We ran rev-vdW-DF2 on the band of the antisymmetric deformation of CH3 bonded to C (mixed with the scissor of CH2 bonded to C and Ru; C-C stretch of C bonded to three C and Ru; 6 modes per cell) at the reacting site after the step Ru(dmbd)(CO)3 → Ru(dmbd)(CO)2* + CO (dmbd = 2,3-dimethylbutadiene) on (0001)-oriented α-Al2O3 with a hydroxylated surface (15.3 bridging OH sites/nm²) (A_cell = 1.4 nm²) (remark: such values missed their lab check in r2SCAN+rVV10; the product may have lower forms) and found that its intensity-weighted average harmonic wavenumber is 1453 cm⁻¹. When the band of the O-H stretch of weakly hydrogen-bonded OH bonded to Si (mixed with the O-H stretch of weakly hydrogen-bonded OH bonded to Hf and Si; one mode per cell) at the reacting site after the step O-HfBr3* + H → O-HfBr2* + HBr (earlier: HfBr4 binds at O-H and loses Br as HBr) on α-cristobalite SiO2(101) with 4.9 single silanols per nm² (1.6 nm² cell) is calculated with rev-vdW-DF2 (remark: such values missed their lab check in r2SCAN+rVV10; the product may have lower forms), the wave number (harmonic) is 3429 cm⁻¹. We ran PBEsol on the band of the wag of CH2 bonded to C and Ir (one mode per cell) at the reacting site after the step Pt(MeCp)Me3 → C9H15Pt* + H* (Pt(MeCp)Me3 dissociates at a C-H bond of the ring's methyl) on Ir(111) with 0.25 ML of O in fcc hollows, (2×2) (A_cell = 1.0 nm²) (remark: such values missed their lab check in r2SCAN+rVV10; the product may have lower forms) and found that its wave number (harmonic) is 1074 cm⁻¹. When the band of the C-C stretch of CH2 bonded to two C (mixed with the bend of CH bonded to two C and Ru; C-C stretch of CH bonded to two C and Ru; one mode per cell) at the reacting site after the step Ru(chd)(CO)3 → Ru(chd)(CO)2* + CO (chd = 1,3-cyclohexadiene) on β-Si3N4(0001) surface terminated with 6.0 NH2 and 6.0 NH per nm² (A_cell = 1.5 nm²) is calculated with PBEsol (remark: such values missed their lab check in r2SCAN+rVV10; the product may have lower forms), the wave number (harmonic) is 874 cm⁻¹. We ran rev-vdW-DF2 on the band of the bend of OH bonded to two Zn (the lower in wavenumber of 2 such; one mode per cell) at the reacting site after the step O-H* + O-AlMe2* → (O)2AlMe* + CH4 (earlier: AlMe3 monomer binds at O-H and loses Me as CH4) on a-InGaZnO4 surface at a coverage of 6.9 OH/nm² (A_cell = 1.2 nm²) (remark: such values missed their lab check in r2SCAN+rVV10; one small patch, and a learned potential made the glass; the product may have lower forms) and found that its wave number (harmonic) is 780 cm⁻¹. When the band of the bend of SiH bonded to three Si (4 modes per cell) beside the reacting site before the step Si2H6(g) → SiH3* + SiH3* (at two bonded surface atoms (bare Ge and bare Ge)) on otherwise H-covered Si(110) (1.3 nm² cell) is calculated with rev-vdW-DF2, the intensity-weighted average harmonic wavenumber is 603 cm⁻¹. We ran HSE06 at r2SCAN's lattice on a defect pair of a silicon dopant on a hafnium site and a titanium dopant on a hafnium site (Si(Hf)–Ti(Hf)) in baddeleyite-type HfO2 (charge -1, C1 symmetry, local vibrational mode: the 3rd highest of 3, mainly a stretch of O-Si) (remark: its lab check passed, but had no case like this; may lie within the host's longitudinal optical band) and found that its wave number within the harmonic approximation is 874 cm⁻¹.